DFT results

[the study of doping limits (r2SCAN, against HSE06's band edges)] ZnAlSbTe (Pmm2): n-type doping limit (E_CBM − E_F) = 0.304 eV
[DFT-r2SCAN] orthorhombic intermetallic SrPtIn4 (Cmcm): mass per unit volume = 8.34 g/cm^3, energy relative to competing phases = -1 meV/atom, E_coh per atom = 3.46 eV atom⁻¹, electronic density of states at the Fermi level N(E_F) = 0.32 per eV per atom
[DFT-r2SCAN] LuGa2 (Cmmm), (010) surface: r2SCAN molecular adsorption energy of H2O = -0.92 eV
[r2SCAN+rVV10] CdAsP (I212121), (010) surface (remark: from the mean of two faces 0.3 eV apart; about 1.2 eV less on a face of like energy): EA (semi-local DFT) = 4.72 eV, IE (semilocal DFT) = 5.57 eV
[DFT-r2SCAN] NbPd6Zn (P4/mmm), (112) surface (remark: on (112), next to Nb and Pd): r2SCAN dissociative adsorption energy of H2S (adjacent fragments) = -2.33 eV
[r2SCAN0] orthorhombic Ca23MgZr4O32 (calcium magnesium zirconium oxide) (Cmmm): net spin moment = 0.00 μB/atom
[DFT-r2SCAN] triclinic Zn8Be7AuS16 (zinc beryllium gold sulfide) (P1) (remark: the magnetic order is undecided): net spin moment = 0.03 μB/atom
[r2SCAN+U] monoclinic Gd2W4O15 (gadolinium tungsten oxide) (P21/c), (010) slab, on: cation: adsorption energy for NH3 bound to a cationic metal or metalloid centre = -1.40 eV
[HSEsol] tetragonal MnInAlSe4 (manganese indium aluminum selenide) (I-4): calculated VBM–CBM gap = 2.55 eV
[DFT-r2SCAN] PrHI2 (R3m), neutral Pr vacancy (remark: 4f moments left out): M_tot(with vacancy) − M_tot(pristine) = 1 μB
[DFT-r2SCAN] cubic Ti(CO3)2 (Pa-3): modulus of elasticity in shear = 15 GPa, modulus of elasticity in tension = 41 GPa
[DFT-r2SCAN] V3O5 (P2/c), (310) surface: electron work function = 4.45 eV